{"formula": "amorphous SiO2 film surface with an areal OH density of 4.1/nm²", "case": "tetrakis(dimethylamido)hafnium adsorbed on a full inhibitor layer of butylphosphonic acid (bound by BuPO3H2 + OH* → PC4H10O3* + H2O; 3.4 per nm²), less one molecule per cell,, lateral cell area: 1.45 nm²", "xc": "transition-state theory on rev-vdW-DF2//r²SCAN+rVV10", "remark": "not checked against measurements; one patch of a glass that a learned potential made; the slab has a lower form; with estimated vibrations", "Arrhenius activation energy of molecular desorption (250 °C) [eV]": 1.13, "log10 of the rate constant of molecular desorption in s⁻¹ (150 °C)": 8.8, "log10 of the rate constant of molecular desorption in s⁻¹ (250 °C)": 11.4}
{"formula": "clean W(110)", "case": "MoOF4 adsorbed on a full inhibitor layer of (dimethylamino)trimethylsilane (bound by SiMe3(NMe2) → SiC5H14N* + ½ H2; 2.0 per nm²), less one molecule per cell,, lateral cell area: 1.48 nm²", "xc": "transition-state theory on r²SCAN+rVV10", "remark": "not checked against measurements; with estimated vibrations", "Arrhenius activation energy of molecular desorption (400 °C) [eV]": 4.64, "log10 of the prefactor of molecular desorption in s⁻¹ (400 °C)": 18.5, "log10 of the rate constant of molecular desorption in s⁻¹ (250 °C)": -26.3, "log10 of the rate constant of molecular desorption in s⁻¹ (400 °C)": -16.3, "log10 of the rate constant of molecular desorption in s⁻¹ (550 °C)": -9.9}
{"formula": "amorphous Al2O3 film surface with an areal OH density of 7.2/nm²", "case": "trimethylaluminium adsorbed on a full inhibitor layer of (dimethylamino)trimethylsilane (bound by SiMe3(NMe2) + H* → SiC3H9* + C2H7N; 2.7 per nm²), lateral cell area: 1.11 nm²", "xc": "transition-state theory on ωB97M-V//r²SCAN+rVV10", "remark": "not checked against measurements; one patch of a glass that a learned potential made; the slab has a lower form; with estimated vibrations", "Arrhenius activation energy of molecular desorption (250 °C) [eV]": 1.00, "log10 of the rate constant of molecular desorption in s⁻¹ (150 °C)": 7.6, "log10 of the rate constant of molecular desorption in s⁻¹ (250 °C)": 9.9, "log10 of the rate constant of molecular desorption in s⁻¹ (350 °C)": 11.5}
{"formula": "clean Ru(0001)", "case": "tetrakis(dimethylamido)hafnium adsorbed on a full inhibitor layer of diethyl sulfide (bound by Et2S → C2H5S* + C2H5*; 2.5 per nm²), lateral cell area: 1.57 nm²", "xc": "transition-state theory on r²SCAN+rVV10", "remark": "not checked against measurements; with estimated vibrations", "Arrhenius activation energy of molecular desorption (250 °C) [eV]": 0.78, "log10 of the prefactor of molecular desorption in s⁻¹ (250 °C)": 19.1, "log10 of the rate constant of molecular desorption in s⁻¹ (150 °C)": 9.8, "log10 of the rate constant of molecular desorption in s⁻¹ (250 °C)": 11.6, "log10 of the rate constant of molecular desorption in s⁻¹ (350 °C)": 12.8}
{"formula": "amorphous HfO2 film surface with an areal OH density of 6.7/nm²", "case": "HfI4 adsorbed on a full inhibitor layer of acetylacetone (enol) (bound by Hacac + OH* → C5H7O2* + H2O; 3.3 per nm²), less one molecule per cell,, lateral cell area: 1.19 nm²", "xc": "transition-state theory on HSE06-D3(BJ)//r²SCAN+rVV10", "remark": "not checked against measurements; one patch of a glass that a learned potential made; with estimated vibrations", "Arrhenius activation energy of molecular desorption (250 °C) [eV]": 2.12, "log10 of the rate constant of molecular desorption in s⁻¹ (150 °C)": -6.8, "log10 of the rate constant of molecular desorption in s⁻¹ (250 °C)": -1.9, "log10 of the rate constant of molecular desorption in s⁻¹ (350 °C)": 1.3}
{"formula": "amorphous Si3N4 with 4.3 NH2 and 4.3 NH per 100 Å² of surface", "case": "tricarbonyl(cycloheptatriene)molybdenum adsorbed on a full inhibitor layer of acetylacetone (enol) (bound by Hacac + NH2* → C5H7O2* + NH3; 3.4 per nm²), lateral cell area: 1.16 nm²", "xc": "transition-state theory on r²SCAN+rVV10", "remark": "not checked against measurements; one patch of a glass that a learned potential made; the slab has a lower form; with estimated vibrations", "Arrhenius activation energy of molecular desorption (250 °C) [eV]": 0.54, "log10 of the prefactor of molecular desorption in s⁻¹ (250 °C)": 17.9, "log10 of the rate constant of molecular desorption in s⁻¹ (150 °C)": 11.5, "log10 of the rate constant of molecular desorption in s⁻¹ (250 °C)": 12.7}
{"formula": "amorphous TiO2 with 4.1 OH per nm²", "case": "acetylacetone (enol) adsorbed, 1.46 nm² cell", "xc": "transition-state theory on HSE06-D3(BJ)//r²SCAN+rVV10", "remark": "not checked against measurements; one patch of a glass that a learned potential made", "Arrhenius activation energy of molecular desorption (250 °C) [eV]": 1.09, "log10 of the rate constant of molecular desorption in s⁻¹ (150 °C)": 5.5, "log10 of the rate constant of molecular desorption in s⁻¹ (250 °C)": 8.0, "log10 of the rate constant of molecular desorption in s⁻¹ (350 °C)": 9.7, "log10 of the rate constant of molecular desorption in s⁻¹ (450 °C)": 10.8}
{"formula": "bare (100) face of TiN", "case": "HfCl4 adsorbed on a full inhibitor layer of bis(dimethylamino)dimethylsilane (bound by SiMe2(NMe2)2 → SiC4H12N* + C2H6N*; 1.1 per nm²), lateral cell area: 1.78 nm²", "xc": "transition-state theory on optB88-vdW//r²SCAN+rVV10", "remark": "not checked against measurements; its electronic state is in doubt; with estimated vibrations", "Arrhenius activation energy of molecular desorption (250 °C) [eV]": 2.67, "log10 of the rate constant of molecular desorption in s⁻¹ (150 °C)": -13.8, "log10 of the rate constant of molecular desorption in s⁻¹ (250 °C)": -7.7, "log10 of the rate constant of molecular desorption in s⁻¹ (350 °C)": -3.6}
{"formula": "bare Mo(110)", "case": "(diisopropylamino)silane adsorbed on a full inhibitor layer of aniline (bound by aniline → C6H6N* + ½ H2; 2.6 per nm²), less one molecule per cell,, 1.54 nm² cell", "xc": "transition-state theory on r²SCAN+rVV10", "remark": "not checked against measurements; with estimated vibrations", "Arrhenius activation energy of molecular desorption (250 °C) [eV]": 3.60, "log10 of the prefactor of molecular desorption in s⁻¹ (250 °C)": 18.7, "log10 of the rate constant of molecular desorption in s⁻¹ (150 °C)": -24.2, "log10 of the rate constant of molecular desorption in s⁻¹ (250 °C)": -15.9, "log10 of the rate constant of molecular desorption in s⁻¹ (350 °C)": -10.4}